LAK ΔSCF on r2SCAN geometries predicts that an In atom (with a share of the trapped electrons; neighbours O at 2.23, 2.25, 2.25, 2.27 and 2.35 Å; nearest metal Zn at 2.96 Å; 1.68 Å from the defect) at an O vacancy (charge 0; the missing O was bonded to 2 In and 1 Zn; nearest metals In at 1.7 Å, In at 1.9 Å, Zn at 2.0 Å, Zn at 2.9 Å and Ga at 3.6 Å) in amorphous In-Ga-Zn oxide (In:Ga:Zn = 2:1:2) (remark: not checked against measurements; a learned potential made the glass) has a core-level In 3d binding-energy shift (relative to its element's mean in the defect-free film) of -0.51 eV.